Computed values

CaCl2-type platinum dioxide, (110) facet, 15.9 Å film
functional: PBEsol
surface energy γ: 1.29 J/m^2

Pd6CuAs (I4/mmm), (100) surface, 10.1 Å film
functional: HSE06
remark: doubtful: it includes the strain energy of another functional's geometry
surface energy γ: 1.22 J/m^2

Mn-Fe-Co compound MnFe₃Co (Cmmm), (100) facet, 7.9 Å film
functional: PBEsol
remark: doubtful
surface energy γ: 2.78 J/m^2

Ir-Co compound IrCo₄ (I4/m), (110) facet, 7.9 Å film
functional: PBEsol+SOC
remark: doubtful: it includes the strain energy of another functional's geometry
surface energy γ: 2.93 J/m^2

Pd-Zn compound PdZn₈ (I4/mmm), (110) facet, 11.5 Å film
functional: HISS
remark: doubtful: it includes the strain energy of another functional's geometry
surface energy γ: 1.16 J/m^2

LuSF (R3̄m), (112̄0) facet, 5.8 Å film
functional: r2SCAN
surface energy γ: 1.01 J/m^2

CaLaAgTe3 (P21/m), (010) surface, 10.8 Å film
functional: PBEsol
surface energy γ: 0.71 J/m^2

Ru2PtCuAl2 (P4/mmm), (110) surface, 8.5 Å film
functional: GAM
remark: doubtful: it includes the strain energy of another functional's geometry
surface energy γ: 2.10 J/m^2

AgCd₂GaSe₄ (silver cadmium gallium selenide) (Cm), (010) facet, 10.4 Å film
functional: SevenNet-0 (machine-learned potential)
surface energy γ: 0.18 J/m^2

β-magnesium silicide, (111) facet, 14.6 Å film
functional: SevenNet-l3i5 (machine-learned potential)
surface energy γ: 0.47 J/m^2

BeZn₂Te₃ (beryllium zinc telluride) (Imm2), (100) facet, 8.4 Å film
functional: r2SCAN
surface energy γ: 0.33 J/m^2

Ba-Ca-Sn compound BaCaSn (Pnma), (010) facet, 7.9 Å film
functional: r2SCAN+SOC
remark: doubtful: it includes the strain energy of another functional's geometry
surface energy γ: 0.72 J/m^2